Simulation summary

We ran r2SCAN+rVV10 on SiB:H glass (21 at.% Si, 57 at.% B and 22 at.% H, density 2.141 g/cm³) (remark: a learned potential made the glass) and found that its Young's modulus (Y) is 154.205 GPa, its mean coordination is 5.488, its average bond length is 1.892 Å, its ΔE$_{form}$ is 0.148 eV/atom and its pressure is 2.364 GPa.

When SiN:H glass (67 at.% Si, 23 at.% N and 10 at.% H, density 2.348 g/cm³) is calculated with r2SCAN+rVV10 (remark: a learned potential made the glass), the Young's modulus (Y) is 123.611 GPa, the mean coordination is 3.704, the average bond length is 2.110 Å, the ΔE$_{form}$ is -0.230 eV/atom and the pressure is -1.470 GPa.

When SiC$_{0.266}$ glass (density 2.414 g/cm³) is calculated with r2SCAN+rVV10 (remark: a learned potential made the glass), the Young's modulus (Y) is 136.933 GPa, the average bond length is 2.191 Å, the ΔE$_{form}$ is 0.255 eV/atom and the pressure is -3.788 GPa.

We ran r2SCAN+rVV10 on SiC:H glass (58 at.% Si, 23 at.% C and 19 at.% H, density 2.174 g/cm³) (remark: a learned potential made the glass) and found that its Young's modulus (Y) is 109.788 GPa, its average bond length is 2.113 Å, its ΔE$_{form}$ is 0.199 eV/atom and its pressure is -3.114 GPa.